When Sn2STe (R-3m) (at 2 GPa) is calculated with r2SCAN+rVV10 (remark: without LO-TO splitting), the ω_max(Γ) is 168 cm^-1.
When magnesium molybdate (MgMoO₄) (P2₁/c) is calculated with HSE06 (remark: without LO-TO splitting), the ω_max(Γ) is 1042 cm^-1.
When Sr₂AuSi (Amm2) is calculated with MACE-MPA-0 (machine-learned potential) (remark: without LO-TO splitting), the ω_max(Γ) is 224 cm^-1.
We ran r2SCAN on Mg₄ZnSe₅ (R3m) (on the lattice of Mg4ZnS5) (remark: without LO-TO splitting) and found that its ω_max(Γ) is 395 cm^-1.
We ran PBEsol on Y2AuZn (Pm) (remark: without LO-TO splitting) and found that its ω_max(Γ) is 180 cm^-1.
We ran PET-OMAD-S (machine-learned potential) on In2Al2NP3 (Pmm2) (+3% uniaxial strain along [010]) (remark: without LO-TO splitting) and found that its ω_max(Γ) is 612 cm^-1.
When Ga₅N₂P₃ (R3m) is calculated with r2SCAN (remark: without LO-TO splitting), the ω_max(Γ) is 635 cm^-1.
When TiTa4Mo (C2/m) (+1.5% uniaxial strain along [100], other dimensions held) is calculated with EAM (force field) (remark: without LO-TO splitting), the ω_max(Γ) is 232 cm^-1.